{"compound": "TaNi9Ga2", "space_group": "P4/mmm", "method": "r2SCAN", "electrons per atom (filled shells, Ta 5d)": 4.1, "band centre from the Fermi level (filled shells, Ta 5d) [eV]": -3.65, "electrons per atom (filled shells, Ni 3d)": 8.8, "band centre from the Fermi level (filled shells, Ni 3d) [eV]": -2.04, "electrons per atom (filled shells, Ga 4s)": 1.3, "band centre from the Fermi level (filled shells, Ga 4s) [eV]": -7.48}
{"compound": "CaLa4Pt4", "space_group": "I4/m", "method": "r2SCAN", "nearest neighbours (La–Pt) [Å]": 2.91, "nearest neighbours (Ca–Pt) [Å]": 2.98}
{"compound": "FePt2Be", "space_group": "P4/mmm", "method": "r2SCAN", "electrons per atom (filled shells, Fe 3d)": 6.5, "band centre from the Fermi level (filled shells, Fe 3d) [eV]": -3.38, "electrons per atom (filled shells, Pt 5d)": 9.0, "band centre from the Fermi level (filled shells, Pt 5d) [eV]": -3.99}
{"compound": "VO(PO4)", "space_group": "C2/m", "method": "r2SCAN+rVV10", "electrons per atom (filled shells, V 3d)": 2.9, "band centre from the valence band top (filled shells, V 3d) [eV]": -3.91, "electrons per atom (filled shells, P 3p)": 1.0, "band centre from the valence band top (filled shells, P 3p) [eV]": -5.54, "electrons per atom (filled shells, O 2p)": 4.8, "band centre from the valence band top (filled shells, O 2p) [eV]": -3.15}
{"compound": "Sc3OsZn2", "space_group": "Cmmm", "method": "r2SCAN", "volume [Å³/atom]": 17.8}
{"compound": "HgBeTe2", "space_group": "P-4m2", "method": "HSE06", "theoretical least direct gap [eV]": 1.53, "theoretical band gap with spin-orbit coupling [eV]": 0.92, "theoretical least direct gap with spin-orbit coupling [eV]": 1.24}
{"compound": "Ba2CdP2", "space_group": "Cmc21", "method": "r2SCAN+rVV10", "energy above hull [meV/atom]": 0.0, "cohesive energy [eV/atom]": 3.66, "density [g/cm³]": 4.93}
{"compound": "Pb2V5O12", "space_group": "P2/c", "method": "r2SCAN+U", "electron density of states mass [m_e]": 9.6, "effective density of conduction states at 300 K [per cm³]": 7.5e+20, "distance to the next conduction band of its spin [eV]": 0.00, "hole mass [m_e]": 8.0, "hole density of states mass [m_e]": 5.6, "effective density of valence states at 300 K [per cm³]": 3.3e+20}
{"compound": "C15H13Br3N2O3", "space_group": "P-1", "method": "r2SCAN+rVV10", "electrons per atom (filled shells, C 2p)": 2.7, "band centre from the valence band top (filled shells, C 2p) [eV]": -5.27, "electrons per atom (filled shells, H 1s)": 0.6, "band centre from the valence band top (filled shells, H 1s) [eV]": -6.15, "electrons per atom (filled shells, O 2p)": 4.6, "band centre from the valence band top (filled shells, O 2p) [eV]": -4.23}
{"compound": "Ra2PI", "space_group": "R-3m", "method": "r2SCAN+rVV10 shifted to the HSE06 gap", "theoretical onset above band gap [eV]": 0.04, "onset of direct absorption at 10 per μm [eV]": 2.71, "direct absorption at 589 nm [per μm]": 3.0, "efficiency of an ideal solar cell 0.5 μm thick by direct absorption [%]": 22.7}
{"compound": "Y7Te2", "space_group": "Pnma", "method": "r2SCAN+rVV10", "magnetisation [T]": 0.018, "spin polarisation at Fermi level [%]": 2}
{"compound": "CaPdTe", "space_group": "P63mc", "method": "r2SCAN", "nearest neighbours (Pd–Te) [Å]": 2.64, "nearest neighbours (Ca–Pd) [Å]": 3.29}
{"compound": "Sc2HfCu4Ge4", "space_group": "Immm", "method": "r2SCAN", "reflectance (450 nm) [%]": 50, "reflectance (550 nm) [%]": 50, "reflectance (633 nm) [%]": 48, "reflectance (650 nm) [%]": 48}
{"compound": "Y3Pd2Au", "space_group": "P21/m", "method": "r2SCAN", "mean Bader basin volume (Y) [Å³]": 16.3, "mean Bader basin volume (Pd) [Å³]": 28.5, "mean Bader basin volume (Au) [Å³]": 31.1}
{"compound": "Tl4ThTe4", "space_group": "C2/m", "method": "r2SCAN + spin-orbit coupling", "valence spin splitting [meV]": 0.00, "valence spin splitting coefficient α [eV Å]": 0.00, "conduction spin splitting [meV]": 0.00, "conduction spin splitting coefficient α [eV Å]": 0.00}
{"compound": "C15H17NO3", "space_group": "P21", "method": "r2SCAN+rVV10", "mean Bader basin volume (C) [Å³]": 9.1, "mean Bader basin volume (H) [Å³]": 6.4, "mean Bader basin volume (O) [Å³]": 13.6, "mean Bader basin volume (N) [Å³]": 15.9}
{"compound": "LiBaSbS3", "space_group": "Pbam", "method": "HSE06", "theoretical band gap [eV]": 2.71}
{"compound": "Cs2InI5", "space_group": "I4mm", "method": "r2SCAN+rVV10", "hole mass (in the ab plane) [m_e]": 1.4, "hole mass (along c) [m_e]": 3.1}
{"compound": "Ac(NO3)(OH)2", "space_group": "P21", "method": "r2SCAN+rVV10", "mean Bader charge (Ac) [e]": 2.39, "mean Bader charge (N) [e]": 0.90, "mean Bader charge (H) [e]": 0.59, "mean Bader charge (O) [e]": -0.90}
{"compound": "Sc2S3", "space_group": "P-3m1", "method": "r2SCAN+rVV10", "electron mass (in the ab plane) [m_e]": 0.68, "electron mass (along c) [m_e]": 0.72}
{"compound": "HfZr2Cu4Si4", "space_group": "Immm", "method": "r2SCAN", "interband ε2 (3 eV)": 18, "interband ε2 (5 eV)": 11}
{"compound": "Ag2VCl5", "space_group": "Imm2", "method": "r2SCAN+U+rVV10 shifted to the HSE06 gap", "refractive index at 589 nm (along a)": 1.94, "refractive index at 589 nm (along b)": 2.06, "refractive index at 589 nm (along c)": 2.16}
{"compound": "Sr2Ag5Ga5", "space_group": "Pmmm", "method": "r2SCAN", "unscreened plasma energy of free electrons [eV]": 5.60, "least unscreened plasma energy over polarisations [eV]": 4.87, "lowest plasmon [eV]": 11.27, "plasmonic quality −ε1/ε2 at 633 nm": 0.52, "sunlight absorbed by an opaque piece [%]": 30, "daylight through a 10 nm film [%]": 27}
{"compound": "Sr2MgPd2", "space_group": "C2/m", "method": "r2SCAN", "energy of formation [eV/atom]": -0.56}